First-principles data

NHNH(ads) → NHN(ads) + H(ads) on the Ir(100) surface
functional: harmonic transition-state theory on r²SCAN+rVV10//rev-vdW-DF2
remark: the same calculation in rev-vdW-DF2 missed its lab check on barriers
log10 of the rate constant of the forward reaction in s⁻¹ at 200 °C: 2.3
log10 of the rate constant of the forward reaction in s⁻¹ at 300 °C: 4.3
log10 of the rate constant of the forward reaction in s⁻¹ at 400 °C: 5.6
lg(k_rev/s⁻¹) at 300 °C, site-normalised, unit coverages: 3.4
base-10 logarithm of the reactive sticking coefficient at 300 °C: 0.0

the reaction Rh(cyclo[C(CHCH3)CHCHCHCH])(cod)* → Rh(cod)* + cyclo[C(CHCH3)CHCHCHCH]* on Rh(111), cod: 1,5-cyclooctadiene
functional: harmonic transition-state theory on RPBE//rev-vdW-DF2
remark: an adsorbate's ring lies on the surface, and has nearly left its metal
log10 of the rate constant of the forward reaction in s⁻¹ at 200 °C: 13.0
log10 of the rate constant of the forward reaction in s⁻¹ at 300 °C: 13.1
log10 of the rate constant of the forward reaction in s⁻¹ at 400 °C: 13.1

MoF₆ + Si → MoF₅ + SiF reaction with all species adsorbed on Mo(111)
functional: harmonic transition-state theory on r²SCAN+rVV10//rev-vdW-DF2
remark: the same calculation in rev-vdW-DF2 missed its lab check on barriers; the path may rise further; only an estimate, as no saddle converged
log10 of the forward rate constant in site⁻¹ s⁻¹ at 200 °C and unit coverages: 11.7
log10 of the forward rate constant in site⁻¹ s⁻¹ at 300 °C and unit coverages: 11.7
log10 of the forward rate constant in site⁻¹ s⁻¹ at 400 °C and unit coverages: 11.7
lg(k_rev/s⁻¹) at 300 °C, site-normalised, unit coverages: -3.1

reaction Ru(CH2CHCHCH2)(PhEt)* + O* → Ru(CH2CHCHCH)(PhEt)* + OH* on Ru(10-15) precovered with 5.9 O per nm², 1.69 nm² cell, PhEt: ethylbenzene
functional: harmonic transition-state theory on optB88-vdW//rev-vdW-DF2
remark: the same calculation in rev-vdW-DF2 missed its lab check on clean surfaces' barriers; the layer rearranges into a higher form than its reference, and a lower one may exist; the search may have missed a lower arrangement of the layer; may be too fast, as any rise to the separated fragments isn't counted
log10 of the forward rate constant in site⁻¹ s⁻¹ at 200 °C and unit coverages: -0.1
log10 of the forward rate constant in site⁻¹ s⁻¹ at 300 °C and unit coverages: 2.2
log10 of the forward rate constant in site⁻¹ s⁻¹ at 400 °C and unit coverages: 3.7